ScAu/InAlP$_{2}$(110) Schottky contact by DFT-r2SCAN -> interfacial energy per unit area (γ$_{int}$) -0.17 J/m²
Er$_{3}$Si$_{5}$/Si(111) Schottky contact, with P segregated at the interface by DFT-r2SCAN -> interfacial energy per unit area (γ$_{int}$) 0.18 J/m²
ScAu/AlN(0001) Schottky contact by DFT-r2SCAN -> interfacial energy per unit area (γ$_{int}$) 1.46 J/m²
Rh$_{2}$Sb/InP(001) Schottky contact by DFT-r2SCAN -> interfacial energy per unit area (γ$_{int}$) 0.26 J/m²
Ta$_{2}$AlC/GaN(10-10) Schottky contact by DFT-r2SCAN -> interfacial energy per unit area (γ$_{int}$) 1.01 J/m²
ZrC on H-terminated diamond(110) by DFT-r2SCAN -> interfacial energy per unit area (γ$_{int}$) 0.82 J/m²
CuAl$_{2}$/SiGe(001) Schottky contact by DFT-r2SCAN -> interfacial energy per unit area (γ$_{int}$) 0.96 J/m²
Y$_{3}$Si$_{5}$/Ga$_{2}$AsSb(110) Schottky contact by DFT-r2SCAN -> interfacial energy per unit area (γ$_{int}$) -0.10 J/m²
Rh$_{2}$Ge/GaN(10-10) Schottky contact by DFT-r2SCAN -> interfacial energy per unit area (γ$_{int}$) 1.64 J/m²
C$_{49}$-TiSi$_{2}$/4H-SiC(000-1) Schottky contact by DFT-r2SCAN -> interfacial energy per unit area (γ$_{int}$) 1.39 J/m²
YSi/Si(110) Schottky contact, with Sc segregated at the interface by DFT-r2SCAN -> interfacial energy per unit area (γ$_{int}$) 0.37 J/m²
Nb$_{3}$Au/AlN(10-10) Schottky contact by DFT-r2SCAN -> interfacial energy per unit area (γ$_{int}$) 1.91 J/m²
NiGa/InGaAs$_{2}$(001) Schottky contact by DFT-r2SCAN -> interfacial energy per unit area (γ$_{int}$) 0.88 J/m²
ZrZn$_{2}$/ZnTe(001) Schottky contact by DFT-r2SCAN -> interfacial energy per unit area (γ$_{int}$) 0.62 J/m²
Mo$_{2}$N/α-Ga$_{2}$O$_{3}$(0001) Schottky contact by DFT-r2SCAN -> interfacial energy per unit area (γ$_{int}$) 1.92 J/m²
Ru2Si on Si(001), with segregated Mg by DFT-r2SCAN -> interfacial energy per unit area (γ$_{int}$) -0.25 J/m²
HfMo$_{2}$/ZnO(10-10) Schottky contact by DFT-r2SCAN -> interfacial energy per unit area (γ$_{int}$) -1.79 J/m²
YB$_{12}$/AlGaN$_{2}$(000-1) Schottky contact by DFT-r2SCAN -> interfacial energy per unit area (γ$_{int}$) 0.81 J/m²
WB$_{2}$/GaN(000-1) Schottky contact by DFT-r2SCAN -> interfacial energy per unit area (γ$_{int}$) 1.26 J/m²
HfPd$_{3}$/β-Ga$_{2}$O$_{3}$(100) Schottky contact by DFT-r2SCAN -> interfacial energy per unit area (γ$_{int}$) 0.85 J/m²
ScNiGa$_{2}$/InP(001) Schottky contact by DFT-r2SCAN -> interfacial energy per unit area (γ$_{int}$) 0.11 J/m²
NiSi/Si(110) Schottky contact, with Al segregated at the interface by DFT-r2SCAN -> interfacial energy per unit area (γ$_{int}$) 1.16 J/m²
TiSb$_{2}$/GaN(0001) Schottky contact by DFT-r2SCAN -> interfacial energy per unit area (γ$_{int}$) 1.10 J/m²
HfSi/Si(111) Schottky contact, with Ca segregated at the interface by DFT-r2SCAN -> interfacial energy per unit area (γ$_{int}$) 0.73 J/m²
Sc5Si3 on Si(110), with segregated Mg by DFT-r2SCAN -> interfacial energy per unit area (γ$_{int}$) 0.54 J/m²
OsO2 on AlGaSb2(001) by DFT-r2SCAN -> interfacial energy per unit area (γ$_{int}$) -5.40 J/m²
Tl on Si(110) by DFT-r2SCAN -> interfacial energy per unit area (γ$_{int}$) 0.95 J/m²
LaGa$_{2}$/BP(001) Schottky contact by DFT-r2SCAN -> interfacial energy per unit area (γ$_{int}$) 0.50 J/m²
CuAl/Si(110) Schottky contact by DFT-r2SCAN -> interfacial energy per unit area (γ$_{int}$) 1.22 J/m²
Pt$_{2}$Te$_{3}$/AlN(0001) Schottky contact by DFT-r2SCAN -> interfacial energy per unit area (γ$_{int}$) 2.03 J/m²
Ta$_{2}$C/β-Ga$_{2}$O$_{3}$(001) Schottky contact by DFT-r2SCAN -> interfacial energy per unit area (γ$_{int}$) 0.07 J/m²
AuGa2 on c-BN(001) by DFT-r2SCAN -> interfacial energy per unit area (γ$_{int}$) 4.12 J/m²